Calculated properties

r2SCAN run on NiZn3 (Fm-3m) finished: width of the energy window where the principal components of Re ε differ in sign = 0.00 eV, metric chroma (C*) = 17, color coordinate L* = 68, CIELAB a* = 4, b* component in CIE L*a*b* color space = -16, minimum plasma energy over polarizations = 8.09 eV
r2SCAN run on rhombohedral Sr2Mg15Hg2 (R-3m, No. 166) finished: width of the energy window where the principal components of Re ε differ in sign = 0.00 eV, metric chroma (C*) = 0.00, color coordinate L* = 91, CIELAB a* = 0.00, b* component in CIE L*a*b* color space = 0.00, minimum plasma energy over polarizations = 3.57 eV
r²SCAN+rVV10 run on orthorhombic Hf3AlN (Cmcm, No. 63) finished: width of the energy window where the principal components of Re ε differ in sign = 0.00 eV, metric chroma (C*) = 3, color coordinate L* = 75, CIELAB a* = 0.00, b* component in CIE L*a*b* color space = 3, minimum plasma energy over polarizations = 1.88 eV
r2SCAN run on tetragonal BaFe2As2 (I4/mmm, No. 139) finished: width of the energy window where the principal components of Re ε differ in sign = 0.00 eV, metric chroma (C*) = 4, color coordinate L* = 72, CIELAB a* = -1, b* component in CIE L*a*b* color space = 4, planar-surface αs = 57 %
r2SCAN run on tetragonal Pd6SnPo2 (I4mm, No. 107) finished: width of the energy window where the principal components of Re ε differ in sign = 0.00 eV, metric chroma (C*) = 6, color coordinate L* = 83, CIELAB a* = -1, b* component in CIE L*a*b* color space = 6, minimum plasma energy over polarizations = 1.71 eV
r2SCAN run on tetragonal BaAu2As2 (I4/mmm, No. 139) finished: width of the energy window where the principal components of Re ε differ in sign = 0.00 eV, metric chroma (C*) = 4, color coordinate L* = 74, CIELAB a* = -4, b* component in CIE L*a*b* color space = 1, minimum plasma energy over polarizations = 3.04 eV
r2SCAN run on Li7Zn5Ge3 (P3m1) finished: width of the energy window where the principal components of Re ε differ in sign = 0.00 eV, metric chroma (C*) = 2, color coordinate L* = 78, CIELAB a* = 2, b* component in CIE L*a*b* color space = 0.00, minimum plasma energy over polarizations = 2.81 eV
r2SCAN run on hexagonal BaHgGe (P-6m2, No. 187) finished: width of the energy window where the principal components of Re ε differ in sign = 0.00 eV, metric chroma (C*) = 12, color coordinate L* = 71, CIELAB a* = 11, b* component in CIE L*a*b* color space = 5, minimum plasma energy over polarizations = 1.02 eV
r2SCAN run on hexagonal LuNiP (P-6m2, No. 187) finished: width of the energy window where the principal components of Re ε differ in sign = 0.00 eV, metric chroma (C*) = 23, color coordinate L* = 76, CIELAB a* = -3, b* component in CIE L*a*b* color space = 23, minimum plasma energy over polarizations = 4.22 eV
r2SCAN run on tetragonal PtCdSn (P4/nmm, No. 129) finished: width of the energy window where the principal components of Re ε differ in sign = 0.00 eV, metric chroma (C*) = 22, color coordinate L* = 88, CIELAB a* = -1, b* component in CIE L*a*b* color space = 22, minimum plasma energy over polarizations = 5.54 eV
r2SCAN run on umangite (Cu3Se2) finished: width of the energy window where the principal components of Re ε differ in sign = 0.00 eV, metric chroma (C*) = 10, color coordinate L* = 52, CIELAB a* = 5, b* component in CIE L*a*b* color space = -9, minimum plasma energy over polarizations = 2.27 eV
r2SCAN run on PdCd3 (I4/mmm) finished: width of the energy window where the principal components of Re ε differ in sign = 0.00 eV, metric chroma (C*) = 4, color coordinate L* = 85, CIELAB a* = 1, b* component in CIE L*a*b* color space = 4, minimum plasma energy over polarizations = 6.14 eV